ScAg5 (P4/mmm) by HSE06 → energy of formation -0.10 eV/atom
sodium tribromide (P-1, triclinic) by PET-OMAD-S (machine-learned potential) → energy of formation -0.92 eV/atom
Li2Ba2ZrSe5 (C2/m) by LDA (remark: doubtful: it includes the strain energy of another functional's geometry) → energy of formation -1.63 eV/atom
SrZnSn₃ (I4mm, tetragonal) by r2SCAN → energy of formation -0.30 eV/atom
CoAuIn (Imma, orthorhombic) by BLYP → energy of formation 0.13 eV/atom
MnZnCl₂ (C2/m, monoclinic) by HSE06 (remark: doubtful: it relaxed to a cell whose proportions differ from the given one's by over 8%) → energy of formation -0.97 eV/atom
NbZr₂TiN₂ (Amm2, orthorhombic) by HSE06 (remark: doubtful: it includes the strain energy of another functional's geometry) → energy of formation -1.26 eV/atom
yttrium sesquisulfide (P-3m1, trigonal) by HSE06 → energy of formation -2.24 eV/atom; vs measured: Y2S3 (P21/m): formation enthalpy = -1180 kJ/mol (298 K)
Zr₂CuGe (P4/mmm, tetragonal) by r2SCAN → energy of formation -0.42 eV/atom
Pb2Zn2S3Te (Pm) by SCAN+rVV10 → energy of formation -0.60 eV/atom
Ni₂AuSn (Cmcm, orthorhombic) by r²SCAN-L (remark: doubtful: it includes the strain energy of another functional's geometry) → energy of formation -0.05 eV/atom
SrAl2Se4 (I422) by AM05 (remark: doubtful: it includes the strain energy of another functional's geometry) → energy of formation -1.27 eV/atom